First-principles data

A defect pair of a N atom occupying an O lattice site and a Sn atom occupying an In lattice site in IGZO in P2/m (Ga and Zn ordered in rows, charge 0, on the O site with 1 Ga at 1.94 Å and 3 In at 2.21 to 2.23 Å and the In site with 6 O at 2.17 to 2.23 Å, atom: Ga with 4 O at 1.90 to 2.25 Å and 1 N at 1.92 Å, 1.9 Å from the defect) was studied in HSE06 ΔSCF on r2SCAN geometries (remark: such values missed their lab check, which had only other elements), where its Ga 2p core-level binding energy shift from the defect-free crystal equals -0.32 eV.